First-principles data

| Compound | Space group | System | Functional | Result |
|---|---|---|---|---|
| CAN-structured SiO₂ incorporating 12 μ-CH₂ groups | - | - | PBE perturbation theory | n 1.589 |
| ScIrAs | P-62m | (11-21) surface | RPBE | RPBE dissociative adsorption energy of CH₄ (adjacent fragments) 0.00 eV |